Calculated properties

When NiPt2 (Fm-3m) is calculated with LDA, the V/N is 15 Å³/atom. We ran AM05 on Hg₂PbP₂ (P4̄m2) (at 3 gigapascals) and found that its V/N is 22 Å³/atom. When ordered Hg₀.₈Mg₀.₂Se₀.₂Te₀.₈ (I4̄) (-0.75% strain applied along the [110] axis) is calculated with LDA, the V/N is 32 Å³/atom. We ran EAM (force field) on WMo2 (Fmmm) (+4.5% uniaxial strain along [001]) and found that its V/N is 16 Å³/atom.